Simulation summary

compound; symmetry; method; remark; excess enthalpy over a mechanical mixture of Fm-3m NaF and Fm-3m NaCl [meV/atom]
Na4Cl3F; No. 221; MACE-MPA-0 (machine-learned potential); doubtful: the cell and its end members may not have kept one structure; 70.06